Simulation summary

α-quartz SiO2(10-10) with 7.6 vicinal silanols per nm², band of the Si-O stretch of OH bonded to Si (mixed with the motion of the slab's own bonds; the lower in wavenumber of 2 such; 5 modes per cell), 1.3 nm² cell
functional: GGA-PBEsol
mean bond distance of the stretching bonds: 1.644 Å

β-Si3N4(0001) (NH2: 6.0 nm⁻², NH: 6.0 nm⁻²), band of the N-H stretch of hydrogen-bonded NH bonded to Hf and Si (one mode per cell) at the reacting site after the step N-H* + Hf(MeCp)2Me(OMe) → N-Hf(MeCp)2(OMe)* + CH4, 1.5 nm² cell
functional: GGA-PBEsol
remark: the product may have lower forms
mean bond distance of the stretching bonds: 1.042 Å